Q: What does DFT-HSE06 give for silicon-site nickel in 4H-SiC (Si_h site, net magnetic moment 1 μB when the charge is +1 and 2 μB when it is 0) (remark: from an extrapolated curve; such barriers missed their lab check, and real ones can be far lower)?
A: The classical activation energy for hole capture at charge 0, from the CC diagram is 0.02 eV.

Q: What does DD-PBE0 on HSE06 geometries give for a missing oxygen atom in bixbyite In2O3 in No. 206 (charge +1, spin 1/2, about C1 symmetry, nucleus: In with 5 O at 2.08 to 2.19 Å, with the most spin) (remark: probably depends on the cell's size; the isotropic part lacks core polarization)?
A: The Fermi contact hyperfine parameter a of ¹¹⁵In is 806 MHz and the anisotropic ¹¹⁵In hyperfine interaction constant b (A∥ = a + 2b) is 16.9 MHz.

Q: What does optB88-vdW//rev-vdW-DF2 give for MoI on Si/Mo(110) at an Si precoverage of 14.3 atoms/nm² (in-plane cell area 1.12 nm²) (remark: the same calculation in rev-vdW-DF2 missed its lab check on clean surfaces; the surface itself rearranges; an adsorbed state may be short-lived)?
A: The reaction energy of formation from solid molybdenum, gaseous HI and gaseous H2 is -1.42 eV and the ΔE_ads relative to the clean surface (positive = weaker adsorption) is 0.08 eV.

Task: estimate the B2GP-PLYP-D3(BJ)//ωB97X-D3(BJ) result for the gas-phase dissociative electron attachment e⁻ + Ti(C5Me5)(OMe)3 → Ti(OMe)3 + C5Me5⁻ (remark: not checked against measurements).
Answer: reaction threshold energy from thermochemistry at 0 K 1.97 eV

Q: What does DFT (LDA) give for Pca2₁ HfO2 with 12.5% Y on cation sites, compensated by vacancies on 3.12% of O sites ((001) film, 0% biaxial strain, Hf28Y4O62 SQS cell, single domain, axis 1 = long axis, axis 3 ∥ P (fluorite reference)) (remark: not checked against measurements)?
A: The stiffness tensor element c11 is 363 GPa, the stiffness tensor element c22 is 395 GPa, the stiffness tensor element c33 is 397 GPa, the stiffness tensor element c23 is 141 GPa, the stiffness tensor element c13 is 132 GPa and the stiffness tensor element c12 is 160 GPa.

Task: estimate the HSE06 on r2SCAN geometries result for an O atom (bonded to 2 In and 1 Ga; 3.14 Å from the defect) at interstitial H (charge -1; as a hydroxyl; nearest metals Zn at 2.5 Å, In at 2.9 Å, Ga at 3.3 Å, Ga at 3.4 Å and Zn at 3.6 Å) in a-InGaZnO4 (low density, 4.75 g/cc) (remark: such values missed their lab check; a learned potential made the glass; it may ionize in a larger cell; metals trap two of the electrons, and in HSE06 such forms are almost never as stable as charge +1).
Answer: ¹⁷O C_Q 5.04 MHz

Task: estimate the r2SCAN+rVV10 result for the reaction C3H9Si* + H2 → C3H10Si + H* at a full inhibitor layer of (dimethylamino)trimethylsilane (bound by SiMe3(NMe2) + H* → SiC3H9* + C2H7N; 3.4 per nm²) on amorphous TiO2 surface bearing 4.1 OH groups per nm² (A = 1.46 nm² per cell) (remark: one patch of a glass that a learned potential made).
Answer: Bader charge of the reacting O atom at the transition state -1.21 e and Bader charge of the reacting Si atom at the transition state 2.90 e

Q: What does r2SCAN+rVV10//rev-vdW-DF2 give for MoO2Cl* → MoOCl* + O* on the Si-terminated Mo3Si(110) surface (remark: this method puts whole depositions too far uphill)?
A: The energy change of the surface reaction, each species adsorbed on its own is 0.15 eV.

Q: What does DFT-r2SCAN give for 0.463 at.% Ga-substituted Si (Fd-3m, impurity density 2.3×10²⁰ cm⁻³) (periodically repeated neutral impurity with -43m point symmetry, at the pure host's r2SCAN lattice constants) (remark: not checked against measurements)?
A: The average Ga nearest-neighbor distance is 2.383 Å, the displacement Δr of Ga relative to the host lattice site is 0.00 Å and the mean NN distance dNN of the replaced atom (undoped host) is 2.357 Å.

Task: estimate the B2GP-PLYP-D3(BJ)//ωB97X-D3(BJ) result for the H-loss channel forming TaCl2⁻ in DEA to gaseous TaHCl2 (remark: not checked against measurements; a ground state's spin is unsure).
Answer: reaction threshold energy from thermochemistry at 0 K 1.45 eV

Q: What does rev-vdW-DF2//r2SCAN+rVV10 give for the etch step (*Si)(*SiH)SiF2 → the surface without it + SiF2(g) (SiF2 leaving; once the site has reacted with 1 HF) on Si(110) surface with each topmost Si atom bonded to one H atom (simulation cell of 1.25 nm²) (remark: r2SCAN+rVV10 missed its lab check on desorption)?
A: The reaction energy ΔE with the products at infinite separation is 1.54 eV and the E_des of the gaseous product is 0.28 eV.

Task: estimate the rev-vdW-DF2 result for PH3/TiN(100), clean surface (intact molecule, surface coverage 0.86 nm^-2) (remark: the program warned about an electronic state).
Answer: closest bonding distance of adsorbate P to surface Ti 2.64 Å

Q: What does r2SCAN-D4/SMD//B3LYP-D4 with no outer waters give for the conversion of aqueous [Co(H2O)6]²⁺ to [Co(H2PO2)(H2O)5]⁺ by uptake of H2PO2⁻ and loss of H2O (ligand, in any protonation state: hypophosphite) (remark: the same calculation in ωB97M-V/SMD missed its lab check; the method's mean absolute error on like measurements is 8.8 log units)?
A: The common logarithm of the equilibrium binding constant at 25 °C is 6.8.

Task: estimate the B2GP-PLYP-D3(BJ)//ωB97X-D3(BJ) result for the gas-phase dissociative ionization e⁻ + TaF3(NH2) → TaF2(NH2)⁺ + F + 2 e⁻ (remark: not checked against measurements).
Answer: reaction threshold energy from thermochemistry at 0 K 12.86 eV

Task: estimate the DFT (LDA) result for orthorhombic Pca21 ZrO2 in which Y atoms clustered next to one another take 12.5% of the metal sites and 3.12% of the O atoms are removed to balance the charge (variable-cell relaxation to zero stress, Zr28Y4O62 supercell) (remark: not checked against measurements; the polar phase is strongly distorted).
Answer: isotropic aggregate bulk modulus, (KV + KR)/2 222 GPa and Hill average of the shear modulus, μH 90 GPa

Task: estimate the r2SCAN+rVV10 on rev-vdW-DF2 geometries result for an ordered monolayer of the phosphonic acid C10H6F17O3P (R-PO(OH)2 → RPO3H* + ½ H2, R = 1H,1H,2H,2H-perfluorodecyl) on bare (110)-oriented tungsten surface (packing density 3.54 molecules/nm², 1 per supercell) (remark: this kind of calculation missed its lab check; such changes were mostly too negative).
Answer: work function shift ΔΦ on coating -0.25 eV